formula; space group; system; functional; remark; result
orthorhombic Cd2ZnS3; Imm2, no. 44; phosphorus-for-sulfur substitution (P_S) (next to 2 Cd and 2 Zn), 1/15 substitution; PBEsol0; -; "computed E_LUMO − E_HOMO 1.206 eV; total spin magnetic moment of the cell 1 μB; largest local spin magnetic moment μ_spin 0.298 μB"
hexagonal Ti; P6/mmm, no. 191; neutral oxygen at an interstitial site (O_i), 36-atom supercell, referenced to the pure elements; r2SCAN meta-GGA; doubtful: it includes the strain energy of another functional's geometry; formation energy -5.92 eV
purple plague (AuAl2); Fm-3m, no. 225; (111) slab, 10.4-Å-thick slab; DFT (PBEsol); -; surface energy per unit area 1.24 J/m^2
hexagonal LaIr3B2; P6/mmm, no. 191; -; PET-MAD-S 1.6 (machine-learned potential); -; maximum phonon frequency at Γ (simulation cell) 729.3 cm-1
rhombohedral Na2HCl; R-3m, no. 166; tellurium-for-chlorine substitution (Te_Cl), biaxial ε∥ = -0.8% in (0001) ({111} in cubic indices), 1/7 substitution; SCAN; -; "total spin magnetic moment of the cell 1 μB; largest local spin magnetic moment μ_spin 0.353 μB"
rhombohedral CuAl7; R-3m, no. 166; (11-20) slab, 4.3-Å-thick slab; EAM (force field); -; surface energy per unit area 1.20 J/m^2
MgCd3; Pm-3m; -; DFT (PBEsol); -; "density of states N(E) averaged over approximately EF ± 0.2 eV 0.369 states/eV per atom; average band velocity magnitude at EF 11.87 10⁵ m/s"
triclinic Ga3Al5Sb7As; P1, no. 1; -; TPSS; doubtful: it includes the strain energy of another functional's geometry; mixing enthalpy with respect to Cm Ga3Al5Sb8 and Cm Ga3Al5As8 14.87 meV/atom